{"compound": "TaMoW2", "space_group": "Fm-3m, cubic", "system": "fixed TaNbW2 cell", "method": "HISS", "computed band gap [eV]": 0.0}
{"compound": "Li2SiN2", "space_group": "I4/mmm", "system": "on the lattice of Li2CN2", "method": "GW (G0W0@PBE)", "computed band gap [eV]": 1.7}
{"compound": "Cd3STe2", "space_group": "P-3m1, trigonal", "system": "fixed Ca3STe2 cell", "method": "DFT-r2SCAN", "computed band gap [eV]": 0.0}
{"compound": "Ge4PbC3", "space_group": "P3m1, trigonal", "system": "fixed Ge4SnC3 cell", "method": "DFT (LDA)", "computed band gap [eV]": 0.0}